Calculated properties

famatinite-type In0.75Ga0.25As
functional: r²SCAN
lattice constant a: 6.000 Å
lattice constant c: 11.98 Å

Ni2InSn (Pmm2)
functional: r²SCAN
lattice constant a: 4.371 Å
lattice constant b: 5.184 Å
lattice constant c: 8.994 Å

Cu3SbTe4 (Pmn2_1), molybdenum replacing antimony, 1 out of 4
functional: r²SCAN
lattice constant a: 8.521 Å
lattice constant b: 7.329 Å
lattice constant c: 7.042 Å
mean distance from the doped site to its 4 nearest neighbours: 2.589 Å
change in volume per atom: -1.304 %

La6Ag5Al, slab cut parallel to the (010) plane, ~8 Å thick ({110} of the parent cubic lattice)
functional: PBEsol
lattice constant a: 5.269 Å
lattice constant b: 7.578 Å
mean distance to the nearest neighbour: 3.144 Å
height between the outermost atoms: 5.245 Å

1T-SiTe2, silver replacing silicon, 1 out of 9
functional: r²SCAN+D3(BJ)
lattice constant a: 3.785 Å
lattice constant c: 6.697 Å
mean distance from the doped site to its 6 nearest neighbours: 2.811 Å
change in volume per atom: -0.325 %

Mn2Co4AlGe (R-3m), magnesium replacing manganese, 1 out of 8
functional: r²SCAN
lattice constant a: 4.020 Å
lattice constant c: 19.69 Å
mean distance from the doped site to its 8 nearest neighbours: 2.512 Å
change in volume per atom: 0.674 %

ordered PtSe1.5Te0.5 (C2/m), chromium replacing platinum (next to 5 Se and 1 Te), 1 out of 12
functional: r²SCAN+rVV10
lattice constant a: 12.44 Å
lattice constant b: 3.808 Å
lattice constant c: 12.47 Å
mean distance from the doped site to its 6 nearest neighbours: 2.572 Å
change in volume per atom: 0.722 %

phi-AgIn2, hafnium replacing indium, 1 out of 16
functional: r²SCAN
lattice constant a: 6.857 Å
lattice constant c: 5.646 Å
mean distance from the doped site to its 15 nearest neighbours: 3.311 Å
change in volume per atom: -1.677 %

TaCo2Al (Fm-3m), Y substituting for Ta, 1 in 8
functional: PBEsol
lattice constant a: 5.920 Å
mean distance from the doped site to its 8 nearest neighbours: 2.679 Å
change in volume per atom: 1.604 %

perovskite BaSnO3
functional: HSE06
lattice constant a: 4.121 Å
observed: a = 4.116 Å (cubic)

Pt8Cu (I4/mmm)
functional: r²SCAN
lattice constant a: 8.288 Å
lattice constant c: 3.907 Å

HfCrAlC (P-6m2)
functional: r²SCAN
lattice constant a: 3.107 Å
lattice constant c: 13.59 Å

ScAgSe2 (P-3m1), cadmium replacing silver, 1 out of 9
functional: r²SCAN
lattice constant a: 3.899 Å
lattice constant c: 6.633 Å
mean distance from the doped site to its 6 nearest neighbours: 2.856 Å
change in volume per atom: 0.085 %

Ti5Cr2C2N5 (R3m), Pb substituting for Ti (site 3 of 5), 20% Pb
functional: PBEsol
lattice constant a: 3.014 Å
lattice constant c: 55.24 Å
mean distance from the doped site to its 6 nearest neighbours: 2.857 Å
change in volume per atom: 12.90 %

TaRh2 (Cmmm)
functional: r²SCAN
lattice constant a: 3.917 Å
lattice constant b: 12.01 Å
lattice constant c: 3.813 Å
density: 14.32 g/cm³
mean distance to the nearest neighbour: 2.691 Å
shortest distance between two atoms: 2.658 Å

CsVN2 (Fd-3m)
functional: r²SCAN
lattice constant a: 8.317 Å

MgLaYAl (F-43m), cerium replacing lanthanum, 1 out of 8
functional: PBEsol
lattice constant a: 7.448 Å
mean distance from the doped site to its 8 nearest neighbours: 3.195 Å
change in volume per atom: -0.687 %

CsIn5S8 (C2/m)
functional: r²SCAN
lattice constant a: 19.19 Å
lattice constant b: 3.890 Å
lattice constant c: 9.391 Å
β of the conventional cell: 102.5 °

Cs2Te3 (Cmc2_1), barium replacing cesium (8-fold site), 25% Ba substitution
functional: r²SCAN
lattice constant a: 8.827 Å
lattice constant b: 11.37 Å
lattice constant c: 8.497 Å
mean distance from the doped site to its 8 nearest neighbours: 3.772 Å
change in volume per atom: -9.492 %

Zr2TiSn2Se10 (P3m1)
functional: r²SCAN+D3(BJ)
lattice constant a: 3.760 Å
lattice constant c: 30.81 Å

RuCu3O6 (R-3), iridium replacing ruthenium (site 1 of 2), 1 out of 4
functional: r²SCAN
remark: doubtful
lattice constant a: 8.745 Å
lattice constant c: 9.116 Å
mean distance from the doped site to its 6 nearest neighbours: 1.950 Å
change in volume per atom: -0.003 %

In3Au4Sb3Bi2 (Cm)
functional: PBEsol
lattice constant a: 8.026 Å
lattice constant b: 4.669 Å
lattice constant c: 16.54 Å

PdCuSn4 (Fmmm), silver replacing copper, 1 out of 4
functional: PBEsol
lattice constant a: 9.337 Å
lattice constant b: 9.349 Å
lattice constant c: 11.63 Å
mean distance from the doped site to its 10 nearest neighbours: 2.962 Å
change in volume per atom: 1.526 %

TiPt4S3Se7 (Cm)
functional: r²SCAN+D3(BJ)
lattice constant a: 12.62 Å
lattice constant b: 3.628 Å
lattice constant c: 13.59 Å
β of the conventional cell: 95.42 °